Calculated properties

## CsIrS2 (P6_3/mmc, no. 194)
LDA results
theoretical maximum bandgap in the neighbourhood of the Fermi energy: 1.123 eV
theoretical E_gap (HOMO-LUMO): 1.123 eV

## brownmillerite Ca2Al2O5, Sb-on-Ca substitution, 1 in 8
r2SCAN results
M_tot per cell: 1 μB

## α-Cr5Al8 (R3m, no. 160), Fe-on-Cr substitution (next to 3 Al and 9 Cr), 1 in 10
PBEsol+DMFT results
largest persistent d-electron local moment in the paramagnet: 1.031 μB
largest instantaneous d-shell moment m_inst: 2.243 μB

## ZrTaRu (I4mm, no. 107), (110) surface, 11.3 Å film
r²SCAN+SOC results
electronic density of states near the Fermi level (within about 0.2 eV): 0.778 states/eV per atom

## CaMnRuSi2 (I-4m2, no. 119)
PBEsol results
electronic density of states near the Fermi level (within about 0.2 eV): 0.461 states/eV per atom
spin polarization ratio near the Fermi energy: 2.09 %
isotropic shear modulus μ (Hill approximation): 64.74 GPa
Hill-averaged Young's modulus: 164.6 GPa
elastic stiffness constant C11: 187.1 GPa
elastic stiffness constant C12: 91.95 GPa

## HfN (P63/mmc), Cl substituting for N, 1 in 16
HISS results
electronic density of states near the Fermi level (within about 0.4 eV): 0.144 states/eV per atom

## Zr2Pd3NiAl2 (P3m1, no. 156), (11-20) surface, 4.2 Å film
SOGGA results
electronic density of states near the Fermi level (within about 0.2 eV): 0.834 states/eV per atom

## Ga3PAs2 (C2), (100) surface, 11.8 Å film
HSE06 results
electron affinity χ: 3.9 eV

## Ga2Ge2O7 (P2_1/c, no. 14), (010) surface, 14.6 Å film
HSE06 results
theoretical energy gap: 3.9 eV

## ordered ZrTa0.5Nb0.5Ni2Ge4 (I4mm, no. 107)
PET-OMat-S (machine-learned potential) results
isotropic shear modulus μ (Hill approximation): 68.28 GPa
Hill-averaged Young's modulus: 175.2 GPa
highest Γ-point phonon frequency of the simulation cell: 268.3 1/cm
E_mix (ref. ZrNbNi2Ge4 and ZrTaNi2Ge4, both P4mm): 0.521 meV atom⁻¹
isotropic Poisson ratio (VRH): 0.283
longitudinal sound velocity vl (polycrystalline): 5.172 km/s

## Sc2AgGa (P4/mmm), (110) surface, 7.0 Å film
LDA results
remark: doubtful: it includes the strain energy of another functional's geometry
γ_surf: 1.4 J/m^2

## Ti2Ru3Ni2Al3 (P4mm, no. 99), Pd-on-Ni substitution (next to 4 Al, 4 Ni, 2 Ru and 4 Ti), 1 in 8
PBEsol results
electronic density of states near the Fermi level (within about 0.4 eV): 0.417 states/eV per atom

## Sr2IrAuIn4 (Amm2)
PBEsol results
formation energy: -0.5 eV/atom

## Ga5Al2Sb7 (P1), Pb substituting for Ga (site 1 of 3), 1 in 10
HSE06 results
substitution energy: 1.5 eV

## CrPS3Te, Co substituting for Cr in a sheet, 1 in 6
PBEsol+DMFT results
largest persistent d-electron local moment in the paramagnet: 3.111 μB
largest instantaneous d-shell moment m_inst: 3.337 μB

## CoPTe (P2_1/c, no. 14), (010) surface, 11.5 Å film
BLYP results
remark: doubtful: it includes the strain energy of another functional's geometry
γ_surf: 0.5 J/m^2